DFT results

harmonic transition-state theory on RPBE//rev-vdW-DF2 run on N2O(ads) → NO(ads) + N(ads) on the Ru(0001) surface finished: base-10 logarithm of the forward reaction rate constant in s⁻¹ at 200 °C = 12.4, base-10 logarithm of the forward reaction rate constant in s⁻¹ at 300 °C = 12.5, base-10 logarithm of the forward reaction rate constant in s⁻¹ at 400 °C = 12.5, 300 °C reverse rate constant per site at unit coverages, log10(k/s⁻¹) = -6.8, log10 of the reactive sticking probability at 300 °C = -2.4
harmonic transition-state theory on optB88-vdW//rev-vdW-DF2 run on the reaction CHCCHCHCC* → CCCHCHCC* + H* on Mo(110) (remark: the same calculation in rev-vdW-DF2 missed its lab check on barriers) finished: base-10 logarithm of the forward reaction rate constant in s⁻¹ at 200 °C = 2.0, base-10 logarithm of the forward reaction rate constant in s⁻¹ at 300 °C = 4.0, base-10 logarithm of the forward reaction rate constant in s⁻¹ at 400 °C = 5.4, 300 °C reverse rate constant per site at unit coverages, log10(k/s⁻¹) = 3.7